Simulation summary

Q: What does a collision-limit estimate on PBE0-D3(BJ) give for the gas-phase reaction CdBr2 → CdBr + Br (remark: not checked against measurements)?
A: The log10 of an upper bound on the high-pressure rate constant in s⁻¹ (200 °C) is -19.3, the log10 of an upper bound on the high-pressure rate constant in s⁻¹ (300 °C) is -13.0 and the log10 of an upper bound on the high-pressure rate constant in s⁻¹ (400 °C) is -8.5.

Q: What does a collision-limit estimate on ωB97M-V//PBE0-D3(BJ) give for the gas-phase reaction Ir(iPr-amd)(cod) → Ir(iPr-amd) + cod (cod: 1,5-cyclooctadiene, iPr-amd: N,N'-diisopropylacetamidinato) (remark: not checked against measurements)?
A: The log10 of an upper bound on the high-pressure rate constant in s⁻¹ (200 °C) is -29.1, the log10 of an upper bound on the high-pressure rate constant in s⁻¹ (300 °C) is -20.3 and the log10 of an upper bound on the high-pressure rate constant in s⁻¹ (400 °C) is -14.1.

Task: estimate the a collision-limit estimate on ωB97M(2)//PBE0-D3(BJ) result for the gas-phase reaction SnH3(NCO) → SnH3 + NCO (remark: not checked against measurements).
Answer: log10 of an upper bound on the high-pressure rate constant in s⁻¹ (200 °C) -25.2, log10 of an upper bound on the high-pressure rate constant in s⁻¹ (300 °C) -17.8 and log10 of an upper bound on the high-pressure rate constant in s⁻¹ (400 °C) -12.5

Q: What does a collision-limit estimate on PBE0-D3(BJ) give for the gas-phase reaction InCl2(dmp) → InCl2 + dmp (dmp: 3-dimethylaminopropyl) (remark: not checked against measurements)?
A: The log10 of an upper bound on the high-pressure rate constant in s⁻¹ (200 °C) is -15.4, the log10 of an upper bound on the high-pressure rate constant in s⁻¹ (300 °C) is -9.0 and the log10 of an upper bound on the high-pressure rate constant in s⁻¹ (400 °C) is -4.6.

Q: What does a collision-limit estimate on PBE0-D3(BJ) give for the gas-phase reaction NiCl2(cod) → NiCl(cod) + Cl (cod: 1,5-cyclooctadiene) (remark: not checked against measurements; a ground state's spin is unsure)?
A: The log10 of an upper bound on the high-pressure rate constant in s⁻¹ (200 °C) is -11.8, the log10 of an upper bound on the high-pressure rate constant in s⁻¹ (300 °C) is -6.9 and the log10 of an upper bound on the high-pressure rate constant in s⁻¹ (400 °C) is -3.4.

Task: estimate the a collision-limit estimate on CCSD(T)//PBE0-D3(BJ) result for the gas-phase reaction InMe2(GeH3) → InMe2 + GeH3 (remark: not checked against measurements).
Answer: log10 of an upper bound on the high-pressure rate constant in s⁻¹ (200 °C) -11.5, log10 of an upper bound on the high-pressure rate constant in s⁻¹ (300 °C) -6.5 and log10 of an upper bound on the high-pressure rate constant in s⁻¹ (400 °C) -3.0

Q: What does a collision-limit estimate on PBE0-D3(BJ) give for the gas-phase reaction ScCl3(SMe2) → ScCl3 + Me2S (remark: not checked against measurements)?
A: The log10 of an upper bound on the high-pressure rate constant in s⁻¹ (200 °C) is 3.3, the log10 of an upper bound on the high-pressure rate constant in s⁻¹ (300 °C) is 5.8 and the log10 of an upper bound on the high-pressure rate constant in s⁻¹ (400 °C) is 7.6.

Task: estimate the a collision-limit estimate on CCSD(T)//PBE0-D3(BJ) result for the gas-phase reaction TaF5(NH2Me) → TaF5 + MeNH2 (remark: not checked against measurements).
Answer: log10 of an upper bound on the high-pressure rate constant in s⁻¹ (200 °C) 1.7, log10 of an upper bound on the high-pressure rate constant in s⁻¹ (300 °C) 4.5 and log10 of an upper bound on the high-pressure rate constant in s⁻¹ (400 °C) 6.4

Q: What does a collision-limit estimate on PBE0-D3(BJ) give for the gas-phase reaction V(nPr)4 → V(nPr)3 + nPr (remark: not checked against measurements)?
A: The log10 of an upper bound on the high-pressure rate constant in s⁻¹ (200 °C) is -0.4, the log10 of an upper bound on the high-pressure rate constant in s⁻¹ (300 °C) is 3.2 and the log10 of an upper bound on the high-pressure rate constant in s⁻¹ (400 °C) is 5.7.

Q: What does a collision-limit estimate on PBE0-D3(BJ) give for the gas-phase reaction ZnMe2(NH2Me) → ZnMe2 + MeNH2 (remark: not checked against measurements; at the collision or kT/h limit)?
A: The log10 of an upper bound on the high-pressure rate constant in s⁻¹ (200 °C) is 13.0.

Task: estimate the a collision-limit estimate on PBE0-D3(BJ) result for the gas-phase reaction AsMe2(OtBu) → AsMe2 + OtBu (remark: not checked against measurements).
Answer: log10 of an upper bound on the high-pressure rate constant in s⁻¹ (200 °C) -12.5, log10 of an upper bound on the high-pressure rate constant in s⁻¹ (300 °C) -7.0 and log10 of an upper bound on the high-pressure rate constant in s⁻¹ (400 °C) -3.1

Task: estimate the a collision-limit estimate on ωB97M-V//PBE0-D3(BJ) result for the gas-phase reaction VI2 → VI + I (remark: not checked against measurements; unsure, as CCSD(T) disagrees).
Answer: log10 of an upper bound on the high-pressure rate constant in s⁻¹ (200 °C) -16.8, log10 of an upper bound on the high-pressure rate constant in s⁻¹ (300 °C) -11.0 and log10 of an upper bound on the high-pressure rate constant in s⁻¹ (400 °C) -6.8

Task: estimate the a collision-limit estimate on r2SCAN-D4//PBE0-D3(BJ) result for the gas-phase reaction Ti(NMe2) → Ti + NMe2 (remark: not checked against measurements; a ground state's spin is unsure).
Answer: log10 of an upper bound on the high-pressure rate constant in s⁻¹ (200 °C) -19.4, log10 of an upper bound on the high-pressure rate constant in s⁻¹ (300 °C) -13.1 and log10 of an upper bound on the high-pressure rate constant in s⁻¹ (400 °C) -8.7

Q: What does a collision-limit estimate on ωB97M-V//PBE0-D3(BJ) give for the gas-phase reaction BH2(NEt2) → BH(NEt2) + H (remark: not checked against measurements)?
A: The log10 of an upper bound on the high-pressure rate constant in s⁻¹ (200 °C) is -32.4, the log10 of an upper bound on the high-pressure rate constant in s⁻¹ (300 °C) is -23.8 and the log10 of an upper bound on the high-pressure rate constant in s⁻¹ (400 °C) is -17.6.

Task: estimate the a collision-limit estimate on PBE0-D3(BJ) result for the gas-phase reaction La(mmp)3 → La(mmp)2 + mmp (mmp: 1-methoxy-2-methyl-2-propoxo) (remark: not checked against measurements; the functionals disagree widely).
Answer: log10 of an upper bound on the high-pressure rate constant in s⁻¹ (200 °C) -34.0, log10 of an upper bound on the high-pressure rate constant in s⁻¹ (300 °C) -24.4 and log10 of an upper bound on the high-pressure rate constant in s⁻¹ (400 °C) -17.6

Task: estimate the a collision-limit estimate on CCSD(T)//PBE0-D3(BJ) result for the gas-phase reaction Li(NMe2) → Li + NMe2 (remark: not checked against measurements).
Answer: log10 of an upper bound on the high-pressure rate constant in s⁻¹ (200 °C) -10.2, log10 of an upper bound on the high-pressure rate constant in s⁻¹ (300 °C) -5.5 and log10 of an upper bound on the high-pressure rate constant in s⁻¹ (400 °C) -2.2

Q: What does a collision-limit estimate on ωB97M(2)//PBE0-D3(BJ) give for the gas-phase reaction TeCl(OEt) → TeCl + OEt (remark: not checked against measurements; spin-orbit coupling is treated only roughly)?
A: The log10 of an upper bound on the high-pressure rate constant in s⁻¹ (200 °C) is -6.7, the log10 of an upper bound on the high-pressure rate constant in s⁻¹ (300 °C) is -2.3 and the log10 of an upper bound on the high-pressure rate constant in s⁻¹ (400 °C) is 0.8.

Q: What does a collision-limit estimate on ωB97M-V//PBE0-D3(BJ) give for the gas-phase reaction SiH3(NH2) → SiH3 + NH2 (remark: not checked against measurements)?
A: The log10 of an upper bound on the high-pressure rate constant in s⁻¹ (200 °C) is -30.0, the log10 of an upper bound on the high-pressure rate constant in s⁻¹ (300 °C) is -21.7 and the log10 of an upper bound on the high-pressure rate constant in s⁻¹ (400 °C) is -15.9.

Task: estimate the a collision-limit estimate on ωB97M-V//PBE0-D3(BJ) result for the gas-phase reaction NiCp2 → NiCp + Cp (remark: not checked against measurements; unsure, as CCSD(T) disagrees).
Answer: log10 of an upper bound on the high-pressure rate constant in s⁻¹ (200 °C) -16.4, log10 of an upper bound on the high-pressure rate constant in s⁻¹ (300 °C) -10.0 and log10 of an upper bound on the high-pressure rate constant in s⁻¹ (400 °C) -5.5

Task: estimate the a collision-limit estimate on ωB97M-V//PBE0-D3(BJ) result for the gas-phase reaction In(vinyl)3 → In(vinyl)2 + vinyl (remark: not checked against measurements).
Answer: log10 of an upper bound on the high-pressure rate constant in s⁻¹ (200 °C) -14.1, log10 of an upper bound on the high-pressure rate constant in s⁻¹ (300 °C) -8.2 and log10 of an upper bound on the high-pressure rate constant in s⁻¹ (400 °C) -4.0

Task: estimate the a collision-limit estimate on PBE0-D3(BJ) result for the gas-phase reaction ZnMe(NEtMe) → ZnMe + NEtMe (remark: not checked against measurements).
Answer: log10 of an upper bound on the high-pressure rate constant in s⁻¹ (200 °C) -12.1, log10 of an upper bound on the high-pressure rate constant in s⁻¹ (300 °C) -6.8 and log10 of an upper bound on the high-pressure rate constant in s⁻¹ (400 °C) -3.0

Q: What does a collision-limit estimate on ωB97M(2)//PBE0-D3(BJ) give for the gas-phase reaction SbMe2Ph → SbMe2 + Ph (remark: not checked against measurements)?
A: The log10 of an upper bound on the high-pressure rate constant in s⁻¹ (200 °C) is -14.0, the log10 of an upper bound on the high-pressure rate constant in s⁻¹ (300 °C) is -8.3 and the log10 of an upper bound on the high-pressure rate constant in s⁻¹ (400 °C) is -4.2.

Task: estimate the a collision-limit estimate on ωB97M-V//PBE0-D3(BJ) result for the gas-phase reaction AlCl2(OPh) → AlCl2 + OPh (remark: not checked against measurements).
Answer: log10 of an upper bound on the high-pressure rate constant in s⁻¹ (200 °C) -25.9, log10 of an upper bound on the high-pressure rate constant in s⁻¹ (300 °C) -18.0 and log10 of an upper bound on the high-pressure rate constant in s⁻¹ (400 °C) -12.5

Task: estimate the a collision-limit estimate on CCSD(T)//PBE0-D3(BJ) result for the gas-phase reaction AuMe(CNMe) → AuMe + CNMe (CNMe: methyl isocyanide) (remark: not checked against measurements).
Answer: log10 of an upper bound on the high-pressure rate constant in s⁻¹ (200 °C) -0.7, log10 of an upper bound on the high-pressure rate constant in s⁻¹ (300 °C) 2.4 and log10 of an upper bound on the high-pressure rate constant in s⁻¹ (400 °C) 4.7

Q: What does a collision-limit estimate on PBE0-D3(BJ) give for the gas-phase reaction AlCl2(hfac) → AlCl2 + hfac (hfac: hexafluoroacetylacetonato) (remark: not checked against measurements)?
A: The log10 of an upper bound on the high-pressure rate constant in s⁻¹ (200 °C) is -40.2, the log10 of an upper bound on the high-pressure rate constant in s⁻¹ (300 °C) is -29.5 and the log10 of an upper bound on the high-pressure rate constant in s⁻¹ (400 °C) is -21.9.

Q: What does a collision-limit estimate on r2SCAN-D4//PBE0-D3(BJ) give for the gas-phase reaction Rh(hfac)(CO)2 → Rh(hfac)(CO) + CO (hfac: hexafluoroacetylacetonato) (remark: not checked against measurements)?
A: The log10 of an upper bound on the high-pressure rate constant in s⁻¹ (200 °C) is -8.3, the log10 of an upper bound on the high-pressure rate constant in s⁻¹ (300 °C) is -3.7 and the log10 of an upper bound on the high-pressure rate constant in s⁻¹ (400 °C) is -0.4.

Task: estimate the a collision-limit estimate on CCSD(T)//PBE0-D3(BJ) result for the gas-phase reaction BiH2(NEtMe) → BiH2 + NEtMe (remark: not checked against measurements).
Answer: log10 of an upper bound on the high-pressure rate constant in s⁻¹ (200 °C) 0.1, log10 of an upper bound on the high-pressure rate constant in s⁻¹ (300 °C) 3.3 and log10 of an upper bound on the high-pressure rate constant in s⁻¹ (400 °C) 5.5

Q: What does a collision-limit estimate on ωB97M-V//PBE0-D3(BJ) give for the gas-phase reaction FeF3 → FeF2 + F (remark: not checked against measurements; unsure, as CCSD(T) disagrees)?
A: The log10 of an upper bound on the high-pressure rate constant in s⁻¹ (200 °C) is -20.0, the log10 of an upper bound on the high-pressure rate constant in s⁻¹ (300 °C) is -13.7 and the log10 of an upper bound on the high-pressure rate constant in s⁻¹ (400 °C) is -9.3.

Task: estimate the a collision-limit estimate on ωB97M(2)//PBE0-D3(BJ) result for the gas-phase reaction [Sn(NMe2)2]2 → 2 Sn(NMe2)2 (remark: not checked against measurements).
Answer: log10 of an upper bound on the high-pressure rate constant in s⁻¹ (200 °C) 5.1, log10 of an upper bound on the high-pressure rate constant in s⁻¹ (300 °C) 7.7 and log10 of an upper bound on the high-pressure rate constant in s⁻¹ (400 °C) 9.5

Q: What does a collision-limit estimate on PBE0-D3(BJ) give for the gas-phase reaction [Y(SH)3]2 → 2 Y(SH)3 (remark: not checked against measurements)?
A: The log10 of an upper bound on the high-pressure rate constant in s⁻¹ (200 °C) is -10.0, the log10 of an upper bound on the high-pressure rate constant in s⁻¹ (300 °C) is -4.7 and the log10 of an upper bound on the high-pressure rate constant in s⁻¹ (400 °C) is -1.1.

Q: What does a collision-limit estimate on PBE0-D3(BJ) give for the gas-phase reaction Mo(NtBu)2(OtBu)2 → Mo(NtBu)2(OtBu) + OtBu (remark: not checked against measurements)?
A: The log10 of an upper bound on the high-pressure rate constant in s⁻¹ (200 °C) is -20.6, the log10 of an upper bound on the high-pressure rate constant in s⁻¹ (300 °C) is -13.2 and the log10 of an upper bound on the high-pressure rate constant in s⁻¹ (400 °C) is -7.9.

Task: estimate the a collision-limit estimate on ωB97M-V//PBE0-D3(BJ) result for the gas-phase reaction Ge(EtCp)2 → Ge(EtCp) + EtCp (remark: not checked against measurements).
Answer: log10 of an upper bound on the high-pressure rate constant in s⁻¹ (200 °C) -8.3, log10 of an upper bound on the high-pressure rate constant in s⁻¹ (300 °C) -3.2 and log10 of an upper bound on the high-pressure rate constant in s⁻¹ (400 °C) 0.4